First-principles data

OH-terminated amorphous SiO2 (4.1 OH nm⁻²), reaction CoCp(CO)2 → Co(C5H5)(CO)* + CO (CoCp(CO)2 = dicarbonyl(cyclopentadienyl)cobalt) at a full inhibitor layer of bis(dimethylamino)dimethylsilane (bound by SiMe2(NMe2)2 + H* → SiC4H12N* + C2H7N; 2.1 per nm²), 1.45 nm² surface unit cell
functional: rev-vdW-DF2//r²SCAN+rVV10
remark: not checked against measurements; its electronic state is in doubt; one patch of a glass that a learned potential made; the slab has a lower form
transition-state energy (relative to the separated reactants): 1.81 eV
activation barrier (from the adsorbed state): 2.41 eV
shift of the transition-state energy by the inhibitor (inhibited less uninhibited surface, each at its best site): 0.40 eV

OH-terminated amorphous HfO2 (6.7 OH nm⁻²), reaction [C6H5N]H* + Y(MeCp)3 → [C6H5N]Y(MeCp)2* + MeCpH (Y(MeCp)3 = tris(methylcyclopentadienyl)yttrium) at a full inhibitor layer of aniline (bound by aniline + OH* → C6H6N* + H2O; 4.2 per nm²), less one molecule per cell,, 1.19 nm² surface unit cell
functional: rev-vdW-DF2//r²SCAN+rVV10
remark: not checked against measurements; an unconfirmed saddle; one patch of a glass that a learned potential made
transition-state energy (relative to the separated reactants): 1.51 eV
activation barrier (from the adsorbed state): 2.36 eV

a-MoO3 surface (4.1 OH nm⁻²) representing the native oxide of molybdenum, reaction [C4H10O3P]* + Ru(tmm)(CO)3 → [C4H10O3P]Ru(tmm)(CO)2* + CO (Ru(tmm)(CO)3 = tricarbonyl(trimethylenemethane)ruthenium) at a full inhibitor layer of butylphosphonic acid (bound by BuPO3H2 + OH* → PC4H10O3* + H2O; 3.4 per nm²), less one molecule per cell,, 1.46 nm² surface unit cell
functional: HSE06-D3(BJ)//r²SCAN+rVV10
remark: not checked against measurements; a structure isn't fully relaxed; from a constrained structure, not a true saddle; its electronic state is in doubt; may be too low, as electrons probably enter the slab's coarsely sampled conduction band; one patch of a glass that a learned potential made; the reference layer relaxed to a lower form
transition-state energy (relative to the separated reactants): 1.44 eV
activation barrier (from the adsorbed state): 2.04 eV

bare W(110), reaction [C3H2N2]H* + Hf(NMe2)4 → [C3H2N2]Hf(NMe2)3* + HNMe2 (Hf(NMe2)4 = tetrakis(dimethylamido)hafnium) at a full inhibitor layer of imidazole (bound by imidazole → C3H3N2* + ½ H2; 6.1 per nm²), 1.48 nm² cell
functional: r²SCAN+rVV10
remark: not checked against measurements
transition-state energy (relative to the separated reactants): 0.60 eV
activation barrier (from the adsorbed state): 1.35 eV
reaction energy (from the separated reactants to the adsorbed products): 0.55 eV
reaction energy (from the separated reactants to the separated products): 0.34 eV